DFT-r2SCAN predicts that Al migration by the interstitial mechanism in NiSi2 (space group Fm-3m) has a QTAIM (Bader) net atomic charge of Al at the saddle point of 2.15 e, an Al magnetic moment at the saddle point of 0 Bohr magnetons, a saddle-point relaxation volume of 20.6 Å3, a d_min(Al-Ni) at the TS of 2.35 Å and a d_min(Al-Si) at the TS of 2.37 Å.
harmonic transition-state theory on r²SCAN+rVV10//rev-vdW-DF2 gives the surface reaction RuH2(PF3)4(ad) → RuH2(PF3)3(ad) + PF3(ad) on Al-terminated RuAl(100) after deposition of 14.9 Al atoms/nm² (1.61 nm² cell) (remark: the same calculation in rev-vdW-DF2 missed its lab check on clean surfaces' barriers; the layer is metastable; may be too fast, as any rise to the separated fragments isn't counted) a decadic logarithm of the forward rate coefficient in s⁻¹ at 200 °C of 6.7, a decadic logarithm of the forward rate coefficient in s⁻¹ at 300 °C of 7.9, a decadic logarithm of the forward rate coefficient in s⁻¹ at 400 °C of 8.8 and a log10 γ at 300 °C, γ = reaction probability per gas-surface collision of -4.5.
HSE06 ΔSCF on r²SCAN geometries gives an O atom (neighbours Ga at 1.88 Å (which has 5 O), Zn at 1.91 Å (4 O), Ga at 2.01 Å (5 O)) in non-crystalline Ga-Zn oxide of metal composition Ga:Zn = 5:1 (defect-free, quenched sample 3) (remark: not checked against measurements; a learned potential made the glass) an O 1s binding energy relative to the average for oxygen in the defect-free film of -0.79 eV.
rev-vdW-DF2 on r²SCAN+rVV10 geometries predicts that the reaction Ge-O + NH3 → Ge-NH2 + H-O of one molecule with one Ge-O bond in non-crystalline GeO2 (lowest found in a search over such bonds) (remark: the same calculation in r2SCAN+rVV10 missed its lab check on reaction energies; a learned potential made the glass) has a reaction energy ΔE referenced to the isolated molecule and the bare glass, negative if favorable of -0.78 eV.